DFT results

Q: What does r2SCAN give for an O atom (bonded to 4 Zn; 2.83 Å from the defect) at an O vacancy holding two H (charge 0; as two H on metals; the missing O was bonded to 2 Ga and 1 Zn; nearest metals Zn at 1.9 Å, Ga at 1.9 Å, Ga at 2.1 Å, Ga at 3.0 Å and Ga at 3.1 Å) in In-Ga-Zn oxide (amorphous, 1:1:4 metal atomic ratio) (remark: not checked against measurements; a learned potential made the glass; includes a lasting rearrangement of the glass; with the core hole its sign may differ)?
A: The initial-state O 1s binding energy relative to the average for oxygen in the defect-free film is 0.43 eV and the O 1s binding energy shift without final-state effects, relative to the same atom in the absence of the defect is 0.35 eV.

Task: estimate the r2SCAN ΔSCF on r2SCAN+rVV10 geometries result for a surface Al atom (bonded to F and 4 O, and to O of the adsorbate; 1.7 Å below the adsorbate-free surface's top heavy atom) beside intact adsorbed H2O on amorphous Al$_{2}$O$_{3}$ surface with F at an areal density of 7.2 atoms/nm² (adsorbed at a surface density of 0.90 × 10¹⁴ per cm²) (remark: its lab check passed, but had no case like this; one small patch, and a learned potential made the glass; the surface is metastable, as it has a lower form; its calibration, in a metal, may not carry over; a bond of the surface opens).
Answer: Al 2p3/2 XPS peak position on a binding-energy scale zeroed at the adsorbate-free surface's vacuum level and calibrated with one measured line 81.93 eV

Task: estimate the transition-state theory on r2SCAN+rVV10 result for the reaction HfCl4 → HfCl3* + Cl* at a full inhibitor layer of 1,3-dimethylimidazol-2-ylidene (bound by IMe → C5H7N2* + ½ H2; 3.8 per nm²) on bare (0001) face of ruthenium (at a gas pressure of 10 Pa, in a 1.57 nm² simulation cell) (remark: not checked against measurements; an unconfirmed saddle; the product can fall back, so it assumes a further step that takes 1 s; with estimated vibrations).
Answer: log10 of the net turnover frequency in s⁻¹ at 150 °C, neglecting competing reactions -21.2, log10 of the net turnover frequency in s⁻¹ at 250 °C, neglecting competing reactions -19.6 and log10 of the net turnover frequency in s⁻¹ at 350 °C, neglecting competing reactions -18.6

Q: What does ωB97M-V/SMD//B3LYP-D4 give for the fourth intermediate in the aqueous oxidation of the Ge-Si bond of Ge(SiH3)(OH)2-SiH3 (a cluster model of SiGe) by H2O2 with HF (3 further explicit waters, etchant at 1 mol/L, its parts already together, multistep oxidation; at this point: with the bond broken and nothing in its place)?
A: The IAO charge on the central Ge atom is 0.42 e and the q$_{IAO}$(leaving Si) is 1.07 e.

Task: estimate the ωB97M-V//ωB97X-D3(BJ) result for the reaction InF$_{2}$I(g) + e⁻ → InFI⁺(g) + F⁻(g) + e⁻ (remark: not checked against measurements).
Answer: thermochemical threshold at 0 K 9.11 eV

Q: What does r2SCAN+rVV10 give for the removal of one surface atom as SiF4(g) on HF/β-Si$_{3}$N$_{4}$(0001) (adsorbed amount 0.7 nm⁻², surface groups before adsorption: 6.0 F/nm² and 6.0 NH/nm²) (periodic surface cell, 1.50 nm² in area) (remark: not checked against measurements; an upper bound)?
A: The energy required for removal at the least strongly held site found, any ligands being taken from the surface is 5.96 eV.

Q: What does r2SCAN+rVV10 give for a cluster of 6 Ni atoms on adsorbate-free tetragonal W$_{2}$N(001) isostructural with β-Mo$_{2}$N (best structure from the search, no reaction with the substrate) (remark: this method missed its lab check; rests on an intact structure that is metastable against reacting with the surface; the slab's magnetism may be an artefact; the surface is metastable, as it has a lower form; the flat form isn't level)?
A: The island binding energy per atom with respect to well-separated adatoms (> 0 if bound) is 0.11 eV, the E$_{detach}$ (one atom to an isolated adatom) is 0.00 eV, the energy per atom relative to the bulk metal is 0.24 eV, the energy released per atom on forming the adsorbed cluster from free gas-phase atoms (positive if exothermic) is 4.60 eV, the fragmentation energy, N → 4 + 2 atoms, both fragments adsorbed is 0.94 eV and the fragmentation energy, N → 3 + 3 atoms, both fragments adsorbed is 0.26 eV.

Q: What does ωB97M-V/SMD//B3LYP-D4 give for intermediate IM2 in the attack of H$_{2}$SO$_{4}$ on Sn(OH)$_{3}$-OSn(OH)$_{3}$ (a molecular model of SnO$_{2}$) leading to Sn–O cleavage in water (3 further explicit waters, etchant at 1 mol/L, its parts already together, a path on which the metal first binds the new group; at this point: with the bond whole and a new group other than water on the metal)?
A: The Wiberg bond index of the Sn–O bond to the leaving group is 0.14, the IAO charge on the central Sn atom is 1.96 e and the q$_{IAO}$(leaving O) is -0.69 e.

Task: estimate the harmonic transition-state theory on RPBE//rev-vdW-DF2 result for the splitting of surface-bound WF into adsorbed tungsten and fluorine atoms on W(110).
Answer: log10 of the forward rate coefficient in s⁻¹ at 200 °C 0.5, log10 of the forward rate coefficient in s⁻¹ at 300 °C 2.6, log10 of the forward rate coefficient in s⁻¹ at 400 °C 4.1 and lg(k$_{rev}$/s⁻¹) at 300 °C, site-normalised, unit coverages 10.4

Q: What does r2SCAN give for N substituting for O next to a H interstitial defect in β-Ga$_{2}$O$_{3}$ in C2/m (charge 0, on the O site with 3 Ga at 1.84 to 1.94 Å, atom: Ga with 3 O at 1.83 to 1.89 Å and 1 N at 1.88 Å, 1.9 Å from the defect)?
A: The ground-state Bader charge of Ga is 1.84 e and the Ga Bader charge variation ΔQ with respect to the perfect lattice is -0.07 e.

Task: estimate the HSE06 on r2SCAN geometries result for Li_i at the ⟨c⟩ screw threading dislocation core in GaN in P6$_{3}$mc ([0001] Burgers vector, [0001] line, energetically preferred core among those found, defect–defect distance along the line 10.4 Å) (remark: the same calculation in r2SCAN missed its lab check in Si).
Answer: segregation energy to the dislocation with E$_{F}$ at VBM + 1.36 eV, sign chosen so that positive means attraction 1.02 eV and segregation energy to the dislocation with E$_{F}$ at VBM + 3.07 eV, sign chosen so that positive means attraction 2.72 eV

Q: What does r2SCAN on r2SCAN+rVV10 geometries give for a Cl atom (bonded to Si of the surface; Cl-surface Si 2.08 Å) of reacted Cl2 (split into 2 × Cl (on Si)) on Cl-terminated Si(100)-(2×1) (one Cl per dimer atom) (adsorbed at a surface density of 0.85 × 10¹⁴ per cm²) (remark: other products may be lower)?
A: The Bader charge on Cl in the ground state is -0.71 e, the Bader charge of Cl with the core hole (hole charge included) is -0.02 e and the screening electrons gained by the adsorbate with the core hole (Bader count, which overstates charge transfer) is 0.30.

Task: estimate the ωB97M-V without VV10//ωB97X-D3(BJ) result for gaseous Rh(CO)3(NO) (name: tricarbonyl(nitrosyl)rhodium).
Answer: total dipole moment 0.26 D

Task: estimate the transition-state theory on r2SCAN+rVV10 result for the reaction O-H* + SiMe3(NMe2) → O-SiMe3* + HNMe2 (SiMe3(NMe2) = (dimethylamino)trimethylsilane) on wurtzite CoO(0001) with 5.7 bridging OH per nm² (a model of cobalt's native oxide) (1.40 nm² cell, gas at 10 Pa) (remark: this method missed its lab check on sticking probabilities; a lower path may exist; the saddle may be that of another motion; with estimated vibrations).
Answer: Arrhenius activation energy for reaction from the adsorbed state (250 °C) 0.88 eV, log10 of the prefactor of the reaction from the adsorbed state in s⁻¹ at 250 °C 11.1, log10 of the surface reaction rate constant relative to the adsorbed state, k in s⁻¹, T = 250 °C 2.6, log10 of the backward rate constant (s⁻¹) at 250 °C -0.4 and lg of the reactive collision probability at the surface at 250 °C -8.2

Q: What does optB88-vdW//rev-vdW-DF2 give for the reaction CuCl* → Cu* + Cl* on Al-terminated θ-CuAl2(001) precovered with 2.7 Al per nm² (slab area 1.46 × 10⁻¹⁴ cm² per cell) (remark: the same calculation in rev-vdW-DF2 missed its lab check on clean surfaces' barriers; the surface itself rearranges; an adsorbed state may be short-lived; the saddle has no imaginary mode on a rigid slab)?
A: The activation energy (E$_{a}$) relative to the adsorbed reactant state is 0.04 eV.

Q: What does RPBE on rescaled r2SCAN geometries give for a F interstitial defect in TaSi$_{2}$ in P6$_{2}$22 (most stable configuration, F chemical potential from HF (reactant) and H$_{2}$ (product)) (remark: not checked against measurements)?
A: The energy of solution ΔE$_{sol}$ (ZPE not included) is 4.04 eV and the impurity solution energy after r2SCAN zero-point correction is 4.01 eV.

Q: What does HSE06 (partly with r2SCAN force constants) + T-matrix and Boltzmann transport give for a Li interstitial defect in MgO (charge state +1, free-carrier scattering neglected, defect concentration 1 × 10²⁰ cm⁻³, T = 300 K, RTA) (remark: the same calculation in r2SCAN missed its lab check on dopants that give free carriers; the defect's scattering is probably a little low)?
A: The frequency below which phonons contribute 50% of κ$_{L}$ is 5.5 THz and the MFP below which phonons contribute 50% of the lattice thermal conductivity is 39 nm.

Task: estimate the rev-vdW-DF2 result for the band of the wag of NH2 bonded to Mo (mixed with the Mo-N stretch of NH2 bonded to Mo; one mode per cell) at the reacting site after the step O-MoCl4* + NH3 → O-MoCl3(NH2)* + HCl (earlier: MoCl5 binds at O-H and loses Cl as HCl) on α-cristobalite SiO2(101) with 4.9 single silanols per nm² (1.6 nm² cell) (remark: not checked against measurements; the product may have lower forms; less sure, as it couples to atoms that were held).
Answer: integrated IR absorption intensity per cell, polarised along the surface normal 41 km/mol

Q: What does CCSD(T)//ωB97X-D3(BJ) give for the gas-phase dissociative electron attachment e⁻ + MnOCl → MnCl⁻ + O (remark: not checked against measurements)?
A: The thermochemical threshold at 0 K is 2.54 eV.

Q: What does r2SCAN with spin–orbit coupling give for Ca$_{3}$Au in Pnma (r²SCAN meta-GGA geometry, axes labelled b, a, c from longest to shortest)?
A: The resistivity–mean free path product for transport along a, constant-λ approximation is 29.7 ×10⁻¹⁶ Ω m², the b-axis ρ₀λ figure of merit in the constant-mean-free-path approximation is 23.5 ×10⁻¹⁶ Ω m², the resistivity–mean free path product for transport along c, constant-λ approximation is 26.8 ×10⁻¹⁶ Ω m² and the product of bulk resistivity and electron mean free path ρ$_{0λ}$ (constant λ, conductivity averaged over directions) is 26.4 ×10⁻¹⁶ Ω m².

Task: estimate the dielectric-dependent range-separated hybrid r2SCAN result for Sb_W in free-standing monolayer 2H-WS$_{2}$ (remark: such values missed their lab check).
Answer: trap level E$_{t}$ − E$_{v}$ (0/+) 0.46 eV, trap depth E$_{c}$ − E$_{t}$ (0/+) 2.47 eV, defect level ε(+1/0) with respect to the vacuum level -5.97 eV, trap level E$_{t}$ − E$_{v}$ (−/0) 1.38 eV, trap depth E$_{c}$ − E$_{t}$ (−/0) 1.55 eV and defect level ε(0/-1) with respect to the vacuum level -5.05 eV

Q: What does PBEsol on HSE06 geometries give for the model's 4 O atoms bonded to three Hf and one Al in the amorphous HfO2 in a stack of all-amorphous HfO$_{2}$-on-Al$_{2}$O$_{3}$ stack (remark: atoms' shifts narrowly missed their lab check; one small model of the interface)?
A: The mean initial-state O 1s binding energy shift relative to the average in the amorphous HfO$_{2}$ interior is 0.18 eV, the lowest initial-state O 1s BE shift with respect to the average line position inside the a-HfO$_{2}$ is 0.03 eV and the max initial-state ΔE$_{B}$(O 1s) relative to the average E$_{B}$ inside the amorphous HfO$_{2}$ is 0.26 eV.

Q: What does RPBE//rev-vdW-DF2 give for adsorbed SiCl$_{2}$CH$_{3}$ on Si-terminated tetragonal WSi$_{2}$(112) (remark: the same calculation in rev-vdW-DF2 missed its lab check; some starts fell apart, so it may be short-lived)?
A: The energy of formation from CH$_{4}$(g), SiH$_{4}$(g), HCl(g) and H$_{2}$(g) is -1.70 eV.

Task: estimate the HSE06 on r2SCAN geometries result for an O atom (bonded to 3 In and 1 Zn; 3.91 Å from the defect) at interstitial H (charge -1; as H on metal; nearest metals Ga at 1.6 Å, In at 2.6 Å, Zn at 2.7 Å, In at 3.4 Å and Ga at 3.6 Å) in a-InGaZnO$_{4}$ (low density, 4.75 g/cc) (remark: such values missed their lab check; a learned potential made the glass; usually not the lowest form at this charge).
Answer: ¹⁷O C_Q 1.48 MHz